Formula & System & Method & Remark & ¹⁷O quadrupolar coupling constant C_Q [MHz] \\
\hline
amorphous InGaZnO4 of low density (5.24 g/cm³) & O atom (bonded to 2 In and 1 Zn; 3.96 Å from the defect) at an O vacancy (charge 0; the missing O was bonded to 3 In and 1 Zn; nearest metals In at 1.5 Å, In at 2.0 Å, Zn at 2.8 Å, In at 2.8 Å and In at 3.3 Å) & LAK on r2SCAN geometries & such values missed their lab check; a learned potential made the glass & -3.76 \\